First-principles data

r²SCAN run on AuO (P21/c) finished: theoretical VBM–CBM gap = 0.28 eV
EAM (force field) run on Cu2Ag2Co3 (C2/m) finished: bulk modulus B = 130 GPa
HSE06 run on CdAsP (C2) finished: theoretical VBM–CBM gap = 0.00 eV
PET-OMat-S (machine-learned potential) run on AgNb3 (Pm-3n) finished: aggregate compressional wave velocity VP = 4.678 km/s, transverse acoustic velocity vT in polycrystalline form = 1.871 km/s, Debye temperature (elastic) = 240.1 K
LDA run on Sn8Au2Pd3Co (Pm) (remark: doubtful: it includes the strain energy of another functional's geometry) finished: formation energy = -0.36 eV per atom
GGA-PBEsol run on TlInB2O6 (R-3), -1% biaxial strain in the (11-20) plane finished: average electron effective mass = 0.44 m0
HSE06 run on GaCuSi2O6 (R3), (0001) biaxial strain, ε = -1% finished: theoretical VBM–CBM gap = 2.49 eV
HSE06 run on Ga3In3Sb5As (Pm) finished: formation energy = -0.17 eV per atom
r²SCAN run on Hf (Fm-3m) finished: theoretical VBM–CBM gap = 0.00 eV; vs experimental value: Hf (hcp, P63/mmc): band gap 0 eV (a metal, no gap)
AM05 run on SnGaNb6 (Pm-3) finished: cell volume per atom = 17.6 Å^3/atom
OFR2 run on InAg7 (Fmmm) finished: formation energy = -0.03 eV per atom
SevenNet-0 (machine-learned potential) run on Nb2Ca3O8 (R-3m) finished: cell volume per atom = 15.1 Å^3/atom
GLLB-SC run on Zn4HgSeTe4 (Cm), under 3 GPa finished: theoretical lowest direct bandgap = 1.161 eV
GGA-PBEsol run on Co2Cr2VNb3 (Fmm2) finished: theoretical VBM–CBM gap = 0.00 eV
GGA-PBEsol run on Sn2Pb2SeS3 (Cmmm) finished: arithmetic mean of the Voigt and Reuss shear moduli = 31.81 GPa, Hill-averaged Young's modulus = 80.91 GPa, Poisson's ratio (Voigt–Reuss–Hill average) = 0.272, aggregate compressional wave velocity VP = 3.874 km/s, transverse acoustic velocity vT in polycrystalline form = 2.168 km/s, Debye temperature (elastic) = 244.5 K
HSE06 run on Li4HF3 (Pm-3m), under uniaxial strain of +0.75% in the [111] direction finished: lattice parameter a = 4.020 Å, ρ_calc = 2.192 g/cm^3, mean distance to the closest neighbouring atom = 2.010 Å, shortest bond length from Li to its first coordination sphere = 2.010 Å, longest Li bond length in the first coordination shell = 2.010 Å, average transverse strain = -0.088 %